DFT results

| crystal | space group | theory | result |
|---|---|---|---|
| W2Se2STe | Cm | r2SCAN+rVV10 | electron band mass 0.42 m₀ |
| Hf3ZrN | Pm-3m, no. 221 | MACE-MPA-0 (machine-learned potential) | ΔHf -0.7 eV atom⁻¹ |